Computed values

## SrAg2Zn (R3m), neutral H interstitial, 32-atom cell
hybrid DFT (HSE06) results
average DOS within approximately ±0.4 eV of the Fermi level: 0.362 states/eV per atom